At the r²SCAN level, a N substitutional on As next to a Si substitutional on Ga in zinc-blende gallium(III) arsenide in F4̄3m (lowest-energy structure taken separately for each charge) (remark: the pair may not be bound) shows a lowest principal value of the elastic dipole (positive if it expands the crystal) (charge +1, Fermi level at the valence band top) of -15.2 eV, a middle principal value of the elastic dipole (positive if it expands the crystal) (charge +1, Fermi level at the valence band top) of -13.4 eV and a highest principal value of the elastic dipole (positive if it expands the crystal) (charge +1, Fermi level at the valence band top) of -13.4 eV.
At the HSE06 level, a Si substitutional on P in 3C-gallium(III) phosphide (lowest-energy structure taken separately for each charge) (remark: not checked against measurements) shows a lowest principal value of the elastic dipole (positive if it expands the crystal) (charge 0) of -1.3 eV, a middle principal value of the elastic dipole (positive if it expands the crystal) (charge 0) of 4.4 eV and a highest principal value of the elastic dipole (positive if it expands the crystal) (charge 0) of 4.4 eV.
At the HSE06 level, an Al substitutional on Si next to a F substitutional on C in 4H-silicon carbide (lowest-energy structure taken separately for each charge) (remark: not checked against measurements) shows a lowest principal value of the elastic dipole (positive if it expands the crystal) (charge +2, Fermi level at the valence band top) of 4.8 eV, a middle principal value of the elastic dipole (positive if it expands the crystal) (charge +2, Fermi level at the valence band top) of 10.0 eV and a highest principal value of the elastic dipole (positive if it expands the crystal) (charge +2, Fermi level at the valence band top) of 13.8 eV.
At the DD-r2SCAN level, a Ca substitutional on Y next to a Ge substitutional on Y in C-type yttrium(III) oxide (lowest-energy structure taken separately for each charge) (remark: not checked against measurements) shows a lowest principal value of the elastic dipole (positive if it expands the crystal) (charge 0) of -10.4 eV, a middle principal value of the elastic dipole (positive if it expands the crystal) (charge 0) of -8.5 eV and a highest principal value of the elastic dipole (positive if it expands the crystal) (charge 0) of -4.6 eV.
At the r²SCAN level, Fe on Al's site in rhombohedral LaAlO3 in R-3c (in its lowest form at each charge) (remark: rough, as the host's stress is far from linear; the supercell may bias an open shell's anisotropy; not checked against measurements) shows a lowest principal value of the elastic dipole (positive if it expands the crystal) (charge 0) of 7.4 eV, a middle principal value of the elastic dipole (positive if it expands the crystal) (charge 0) of 8.8 eV and a highest principal value of the elastic dipole (positive if it expands the crystal) (charge 0) of 8.8 eV.
At the r²SCAN level, a Pd substitutional on Ge in rutile germanium oxide (lowest-energy structure taken separately for each charge) (remark: not checked against measurements) shows a lowest principal value of the elastic dipole (positive if it expands the crystal) (charge 0) of 4.7 eV, a middle principal value of the elastic dipole (positive if it expands the crystal) (charge 0) of 5.5 eV and a highest principal value of the elastic dipole (positive if it expands the crystal) (charge 0) of 10.5 eV.
At the HSE06 level, substitutional Mo in carbon in Fd3̄m (lowest-energy structure taken separately for each charge) shows a lowest principal value of the elastic dipole (positive if it expands the crystal) (charge +1, Fermi level at the valence band top) of 36.1 eV, a middle principal value of the elastic dipole (positive if it expands the crystal) (charge +1, Fermi level at the valence band top) of 36.1 eV and a highest principal value of the elastic dipole (positive if it expands the crystal) (charge +1, Fermi level at the valence band top) of 50.3 eV.
At the DD-r2SCAN level, substitutional Au next to an interstitial C atom in diamond cubic silicon in Fd3̄m (lowest-energy structure taken separately for each charge) (remark: the spin is unsure) shows a lowest principal value of the elastic dipole (positive if it expands the crystal) (charge 0) of -6.9 eV, a middle principal value of the elastic dipole (positive if it expands the crystal) (charge 0) of 4.3 eV and a highest principal value of the elastic dipole (positive if it expands the crystal) (charge 0) of 15.4 eV.
At the r²SCAN level, interstitial Fe in wurtzite GaN in P63mc (in the lowest form on its migration path) (remark: a rival form or path lies close; the supercell may bias an open shell's anisotropy; not checked against measurements) shows a lowest principal value of the elastic dipole (positive if it expands the crystal) (charge +1, Fermi level at the valence band top) of 17.6 eV, a middle principal value of the elastic dipole (positive if it expands the crystal) (charge +1, Fermi level at the valence band top) of 19.7 eV and a highest principal value of the elastic dipole (positive if it expands the crystal) (charge +1, Fermi level at the valence band top) of 20.5 eV.
According to DD-r2SCAN, a vanadium substitutional on Ga in monoclinic gallia (lowest-energy structure taken separately for each charge) (remark: the supercell may bias an open shell's anisotropy; not checked against measurements) has a lowest principal value of the elastic dipole (positive if it expands the crystal) (charge +1, Fermi level at the valence band top) of -2.0 eV, a middle principal value of the elastic dipole (positive if it expands the crystal) (charge +1, Fermi level at the valence band top) of -0.5 eV and a highest principal value of the elastic dipole (positive if it expands the crystal) (charge +1, Fermi level at the valence band top) of 0.8 eV.
At the DD-r2SCAN level, a S substitutional on O next to an O monovacancy in theta-aluminium oxide (in the lowest-energy configuration along its migration path) (remark: not checked against measurements) shows a lowest principal value of the elastic dipole (positive if it expands the crystal) (charge 0) of 6.9 eV, a middle principal value of the elastic dipole (positive if it expands the crystal) (charge 0) of 7.5 eV and a highest principal value of the elastic dipole (positive if it expands the crystal) (charge 0) of 21.9 eV.
According to PBEsol, an interstitial Pt atom in magnesia in Fm3̄m (in the lowest-energy configuration along its migration path) (remark: not checked against measurements) has a lowest principal value of the elastic dipole (positive if it expands the crystal) (charge 0) of 27.2 eV, a middle principal value of the elastic dipole (positive if it expands the crystal) (charge 0) of 33.7 eV and a highest principal value of the elastic dipole (positive if it expands the crystal) (charge 0) of 45.9 eV.